Within phonons alone in r2SCAN, at 300 K, orthorhombic MoCoB (Pnma, no. 62) is found to have a r2SCAN electron mean free path at 300 K of 9.5 nm.
A (110)-oriented surface of orthorhombic BeGeP2 (Pna21, no. 33) was studied in DFT (r2SCAN), where its surface energy equals 1.0 J m⁻².
orthorhombic NaAu2Tl (Cmcm, no. 63) was studied in DFT (r2SCAN), where its mass density equals 11.46 g/cc, its energy of cohesion equals 2.70 eV atom⁻¹ and its DOS at EF equals 0.292 per eV per atom.
Within r2SCAN+rVV10, orthorhombic AuGaSe2 (Ibam, no. 72) is found to have a volume of 24 Å3/atom.
Within DFT (PBEsol), tetragonal K4AgAu (I422, no. 97) is found to have a shear modulus of 6 GPa and a Young's modulus E of 17 GPa.
KLiHfO3 (Cmcm) was studied in r2SCANh, of the electrons alone, at long wavelengths, where its optical anisotropy Δn equals 0.117 and its refractive index n equals 1.725.
Within Boltzmann equation in PET-MAD, on a structure that the potential relaxed and DFT didn't, triclinic MgZr7O15 (P-1, no. 2) (temperature: 300) is found to have a mean lattice thermal conductivity κL at 300 K (BTE, machine learning potential) of 1.82 W/m-K, a lattice thermal conductivity along the most conductive direction at 300 K from the Boltzmann transport equation with a machine-learned potential of 2.00 W/m-K, a lowest directional lattice thermal conductivity at 300 K from the Boltzmann transport equation with a machine-learning interatomic potential of 1.62 W/m-K, a max-to-min anisotropy ratio of the phonon thermal conductivity at 300 K from BTE calculations with a machine-learned force field of 1.23, a MLIP-BTE average κ_lat at 300 K with no isotope scattering of 1.82 W/m-K and an avg. phonon linewidth/frequency (300 K, BTE, ML potential) of 5.93 %.
Within a learned potential, on a structure that the potential relaxed and DFT didn't, Ba6Ga2N6HF (P1) is found to have a V_MLIP (MLIP-relaxed geometry, not DFT-relaxed) of 19.69 Å3/atom, an energy of formation ΔEf from a machine-learned interatomic potential at the geometry optimized with that potential rather than DFT of -0.973 eV atom⁻¹ and an energy relative to competing phases from a machine-learning potential, on a geometry optimized with the potential but not with DFT of 30 meV atom⁻¹.
tetragonal HoCuAsO (P4/nmm, no. 129) was studied in DFT (r2SCAN), where its volume equals 16 Å3/atom.
ZnIn2As2I2 (Pmn21) was studied in r2SCAN+rVV10, where its E_f equals -0.4 eV atom⁻¹.
PbBi4Nb2O11Te (Pmc21) was studied in DFT (r2SCAN), where its volume equals 16 Å3/atom.
Within r2SCAN+U, monoclinic MnPdO4 (P2/m, no. 10) is found to have a theoretical smallest valence-to-conduction band separation at the same k-point of 0.46 eV.
A (10-17)-oriented surface of rhombohedral AgZn3 (R-3m, no. 166) was studied in DFT (r2SCAN), where its workfunction equals 4.4 eV.
Within DFT (r2SCAN), hexagonal HfTi2 (P6/mmm, no. 191) is found to have a shear modulus of 65 GPa and a Young's modulus E of 161 GPa.
tetragonal BaSnSb2 (I-42d, no. 122) (temperature: 300, bands: hse06, doping: 20) was studied in Boltzmann transport with scattering in proportion to the density of states (r2SCAN's bands fitted to HSE06's, with spin-orbit coupling), where its Seebeck coefficient at 300 K and an electron concentration of 10²⁰ cm⁻³ with a scattering rate proportional to the density of states equals -3 μV/K and its S (p = 10²⁰ cm⁻³, T = 300 K, τ⁻¹ ∝ DOS) equals 12 μV/K.
monoclinic C2H4B7N7 (Pm, no. 6) was studied in r2SCAN+rVV10, where its volume equals 9 Å3/atom.